crystal & space group & case & method & remark & result \\
\hline
one Zr atom on free-standing monolayer 1T-SnS2 with two S vacancies, one in each face and as close as they can be & - & - & RPBE on r2SCAN+rVV10 geometries & the same calculation in r2SCAN+rVV10 missed its lab check & penetration transition-state energy vs. free atom -5.53 eV; transition-state energy of through-layer migration, adatom on the pristine layer as reference 0.44 eV \\
zirconium boride & P6/mmm, No. 191 & Ga impurity, rich limits from the elemental reference phases or the onset of spontaneous vacancy formation, neglecting secondary compound phases & optB86b-vdW on r2SCAN geometries & the same calculation in r2SCAN missed its lab check; may not be converged with the cell's size; this route is in doubt & equilibrium E$_a$ for Zr-vacancy-assisted diffusion from the ground-state site, Zr-rich 13.51 eV; equilibrium activation energy Q for diffusion via Zr vacancies in the B-rich limit, measured from its lowest-energy site 6.53 eV \\
zinc-blende phase of Al$_{0.75}$Sc$_{0.25}$N in which hafnium substitutes for 4.17% of the cations and carbon for 4.17% of the anions & - & 0 GPa, Al$_{34}$Sc$_{12}$Hf$_2$C$_2$N$_{46}$ quasirandom supercell, single configuration & HSE06 on r2SCAN+rVV10 geometries & not checked against measurements & VBM relative to wurtzite, aligned at the anions -0.01 eV; conduction-band offset relative to the wurtzite phase, aligned at the anions -0.64 eV \\
wurtzite AlN & P63mc & Mg on Al's site next to Zr on Al's site, in its lowest form at each charge & hybrid DFT (HSE06) & not checked against measurements & Ω$_{rel}$ for q = +1 with E$_F$ at the valence-band maximum 13.5 Å³; relaxation volume (charge state +1, electron reservoir at the CBM) 20.5 Å³; ∂E^f/∂ε$_{biax}$, (001) plane, tensile ε > 0, q = +1, E$_F$ = VBM -286 meV/%; lowest slope of formation energy vs. tensile strain among defect orientations, uniaxial stress along [100], charge +1, Fermi level at the valence band maximum -103 meV/%; max. dE_f/dε over orientations (uniaxial stress ∥ [100], tensile ε > 0, q = +1, E$_F$ = E$_{VBM}$) -101 meV/% \\
fluorinated monoclinic HfO2(001), with 7.6 bridging F per nm² & - & F atom (in F5Mo; bonded to Mo, and to Hf of the surface) of reacted MoF6 (split into F5Mo (on Hf and O) and F (on Hf)), coverage 0.95 per nm² & HSE06 ΔSCF on r2SCAN+rVV10 geometries & not checked against measurements; one of several forms of this termination; the surface is metastable, as it has a lower form; other products may be lower & F 1s core-electron binding energy shift (ΔCEBE) relative to F bound to Mo in an isolated MoF$_6$ molecule -1.45 eV \\
amorphous Ta$_2$O$_5$ surface at a coverage of 4.7 OH per nm² & - & Si atom (in C3H9Si; bonded to 3 C, and to O of the surface) of reacted SiMe3Cl (split into C3H9Si (on O) and Cl (with no bond to the surface)), θ = 0.79 nm⁻² & r2SCAN on r2SCAN+rVV10 geometries & one small patch, and a learned potential made the glass; the surface is metastable, as it has a lower form; other products may be lower & ground-state q$_{Bader}$(Si) 2.88 e; final-state partial charge on Si from Bader analysis, including the charge of the core hole 2.12 e; Bader electrons gained by the adsorbate upon core-hole creation (overestimates the charge transfer) 0.22 \\
amorphous indium gallium zinc oxide with an atomic ratio of In:Ga:Zn = 1:3:6 & - & O atom (bonded to 1 Ga and 3 Zn; 3.05 Å from the defect) at an O vacancy (charge 0; the missing O was bonded to 1 In, 1 Ga and 2 Zn; nearest metals Zn at 1.6 Å, Zn at 1.7 Å, In at 2.2 Å, Ga at 2.4 Å and Zn at 2.8 Å) & DFT (r2SCAN) & not checked against measurements; a learned potential made the glass; with the core hole its sign may differ & initial-state oxygen 1s core-electron binding energy minus its mean value in the film without defects -0.23 eV; O 1s BE shift (initial state only, same atom, defective minus pristine) -0.01 eV \\
a-In-Ga-O (cation ratio In:Ga = 2:1) & - & In atom (bonded to 6 O; 3.96 Å from the defect) at an O vacancy holding one H (charge +1; as H on metal; the missing O was bonded to 2 In and 2 Ga; nearest metals In at 1.9 Å, Ga at 2.0 Å, In at 2.1 Å, Ga at 2.9 Å and Ga at 3.6 Å) & LAK on r2SCAN geometries & such values missed their lab check, which had only other elements; a learned potential made the glass; includes a lasting rearrangement of the glass & ¹¹⁵In NQCC (C_Q) 140 MHz \\